First-principles data

| Crystal | Space group | Case | Method | Result |
|---|---|---|---|---|
| BN | - | N primary knock-on atom (PKA), hexagonal BN structure, bonded to 3 B, 192-atom cell at 0 K, at r2SCAN+rVV10's lattice, kicked about 3° off [11-20], 33° from pointing at a bonded neighbour, on a line that passes 0.1 Å from the N atom 2.5 Å ahead | r²SCAN molecular dynamics | peak kinetic energy of the most energetic secondary recoil for a primary recoil of 35.7 eV 6.8 eV |
| InGaAs<sub>2</sub> | - | As primary knock-on atom (PKA), CuAu-type ordered zinc blende, 2 Ga + 2 In nearest neighbours, 144-atom supercell, 0 K, PKA along [-1 0.25 0.08], 41° from the nearest bond, impact parameter 1.6 Å to the Ga atom 1.9 Å ahead along the path | r²SCAN molecular dynamics | peak kinetic energy of the most energetic secondary recoil for a primary recoil of 6.91 eV 1.5 eV; peak kinetic energy of the most energetic secondary recoil for a primary recoil of 8.29 eV 1.7 eV; peak kinetic energy of the most energetic secondary recoil for a primary recoil of 9.95 eV 1.9 eV; peak kinetic energy of the most energetic secondary recoil for a primary recoil of 11.9 eV 2.1 eV; peak kinetic energy of the most energetic secondary recoil for a primary recoil of 14.3 eV 2.3 eV; peak kinetic energy of the most energetic secondary recoil for a primary recoil of 15.7 eV 2.4 eV |
| AlAs | F-43m, No. 216 | Al primary knock-on atom (PKA), primary knock-on atom with 4 bonds to As, initial velocity along [0.27 -0.77 1], 48° from head-on with a bonded neighbor, aimed 1.0 Å wide of the Al atom 3.9 Å ahead, 144-atom system at 0 K | r²SCAN molecular dynamics | peak kinetic energy of the most energetic secondary recoil for a primary recoil of 6.91 eV 1.3 eV; peak kinetic energy of the most energetic secondary recoil for a primary recoil of 8.29 eV 1.0 eV; peak kinetic energy of the most energetic secondary recoil for a primary recoil of 9.95 eV 1.5 eV; peak kinetic energy of the most energetic secondary recoil for a primary recoil of 10.9 eV 0.7 eV; peak kinetic energy of the most energetic secondary recoil for a primary recoil of 11.9 eV 0.7 eV |
| InP | F-43m, No. 216 | In primary knock-on atom (PKA), primary knock-on atom with 4 bonds to P, initial velocity along [0.27 -0.77 1], 48° from head-on with a bonded neighbor, aimed 1.0 Å wide of the In atom 4.0 Å ahead, 144-atom system at 0 K | r²SCAN molecular dynamics | peak kinetic energy of the most energetic secondary recoil for a primary recoil of 17.2 eV 2.9 eV |